Calculated properties

BaMnGa2Ge (space group P4/mmm), +2.4% biaxial strain in the (100) plane by N12 → DOS near EF (about ±0.2 eV) 0.455 states/eV per atom, strain-induced change in total energy 15.88 meV/atom, avg. in-plane stress (+ = tension) 5.034 GPa
AlSCl (space group P3m1), +1.5% uniaxial strain along [1-100] by LDA → lowest Γ-point phonon frequency excluding acoustic modes (imaginary reported as negative) 68.17 cm-1
LaScSe₂ (space group R3m) by r2SCAN+SOC → heat of formation -2.00 eV per atom
Zr₃TiV₂C₆ (space group P3m1) by r2SCAN → volumetric mass density 6.140 g/cm^3, mean nearest-neighbor separation 2.222 Å, lattice parameter along the a axis 3.174 Å, length of lattice vector c 15.36 Å, average distance from the Zr site to its 6 nearest neighbors 2.303 Å
CsRbZn2Bi2 (space group P-3m1) by PBEsol → heat of formation -0.26 eV per atom
CsRbAg₂Te₂ (space group P3̄m1) by MS-PBEl → calculated band gap 0.62 eV
SrAuH₃ (space group R3m) by HSE12s → calculated band gap 1.41 eV
ordered InP₀.₂₅Sb₀.₇₅ (space group R3m), -4.5% biaxial strain in the (0001) plane, other dimensions held by r2SCAN+SOC → DOS near EF (about ±0.2 eV) 0.019 states/eV per atom, strain-induced change in total energy 52.55 meV/atom, avg. in-plane stress (+ = tension) -6.309 GPa
HfZrIn (space group P6₃/mmc) by HSE06 → calculated band gap 0.00 eV
ordered Ba₀.₁₂₅Sr₀.₈₇₅Ge₂ (space group Pm) by HSE06 → calculated band gap 0.66 eV
LiYSe₂ (space group I4₁/amd) by TASK → calculated band gap 2.76 eV
Mg3Te2Se (space group Immm) by PBEsol+D3(BJ) → V/N 22.8 Å³ per atom
Cd₂HgSSe₂ (space group P3m1) by HSE06 → me* 0.08 m₀
Fr₂MoOI₅ (space group I4mm) by HSE06 (remark: not the ground state) → magnetic moment per atom 0.11 μB/atom
Cu₄Al₃ (space group Immm) by PBEsol (remark: without LO-TO splitting) → highest phonon wavenumber at q = 0 (without LO–TO splitting) 358 cm-1
NiPtSb2 (space group P-3m1) by SevenNet-0 (machine-learned potential) → heat of formation -0.39 eV per atom
LiNaMoO4 (space group I-4) by BEEF-vdW → calculated band gap 4.44 eV
MgZrN₂ (space group R3̄m), -2% biaxial strain in the (0001) plane by LC-ωPBE → calculated band gap 6.72 eV
MgYAuGa (space group F4̄3m), -1% uniaxial strain along [110] by HSE06 (remark: without LO-TO splitting) → highest phonon wavenumber at q = 0 (without LO–TO splitting) 218 cm-1
CaYSn₂ (space group Amm2) by PBEsol → V/N 27.7 Å³ per atom
Li₂Ba₂ZrS₅ (space group C2/m), -0.5% biaxial strain in the (001) plane by GW (G0W0 from r2SCAN) → calculated lowest direct band-gap energy E_dir 2.709 eV
PdSnF₆ (space group R3̄) by PBEsol+DMFT → largest screened d-shell local moment in the paramagnetic phase 1.848 μB, largest instantaneous d-shell magnetic moment 1.887 μB
W₃Si₂ (space group P4/mbm) by HSE06 → DOS near EF (about ±0.2 eV) 0.347 states/eV per atom
Mg₂BN₂Cl (space group C2/c), on the lattice of Mg2BN2Br by PBEsol → calculated lowest direct band-gap energy E_dir 3.643 eV